Formula; Method; Result
Pm-3m SrZrO3(110) on Fm-3m Li2O(111); r²SCAN+rVV10; "work of interfacial separation 0.845 J m-2; d_min (film–substrate) 1.82 Å; interface dipole 1.42 eV"
Cmcm ZrSi(010) on P63/mmc Pt2Si3(10-10); r²SCAN+rVV10; "work of interfacial separation 2.20 J m-2; d_min (film–substrate) 2.25 Å; work function difference (ZrSi minus Pt2Si3) -0.432 eV"